DFT results

ordered Mg0.5Zn0.5O (Pmmn), biaxial ε_∥ = +2%, (100) plane | optB88-vdW | E_strained − E_unstrained: 8.449 meV per atom | average in-plane normal stress (+ tensile, − compressive): 6.630 GPa
ruthenium monoboride (Immm) | DFT-LDA | electronic density of states near the Fermi level (within about 0.2 eV): 0.307 states/eV per atom | Fermi velocity averaged over the Fermi surface: 6.229 10⁵ m/s
CdY2SiO6 (R-3), cell parameters taken from CdLa2SiO6 | GW (G0W0@PBEsol) | theoretical band gap: 4.6 eV
Ta2NbTiS8 (Pmm2) | r2SCAN+rVV10 | magnetization M: 0.2 μB per atom